Computed values

Formula & Space group & Case & Theory & Surface energy per unit area [J m⁻²] \\
\hline
BaAuGe & No. 187 & (11$\bar{2}$0) surface, 11.1 Å film & GGA-PBEsol & 0.8 \\